- initially bare α-quartz SiO2(0001), closed by siloxane bridges, after adsorbing 7.0 HCl per nm², 1.44 nm² cell: r²SCAN+rVV10 (remark: a rebuilt layer, which a real surface needn't reach) mean Bader charge (added Cl bonded to 1 Si) -0.78 e, mean Cl-Si bond length (added Cl bonded to 1 Si) 2.063 Å
- H-passivated Si(111) slab, one H per top Si atom, with 3.5 H per square nanometre adsorbed on it, 1.15 nm² surface cell: r²SCAN+rVV10 (remark: a rebuilt layer, which a real surface needn't reach) mean Bader charge (added H bonded to 1 Si) -0.68 e, mean H-Si bond length (added H bonded to 1 Si) 1.490 Å